Calculated properties

| formula | symmetry | functional | result |
|---|---|---|---|
| TiMnCo4Ge2 | I41/amd | DFT-r2SCAN | bulk modulus K 203 GPa |
| Al3B | R-3m | DFT-r2SCAN | formation energy per atom 0.02 eV per atom |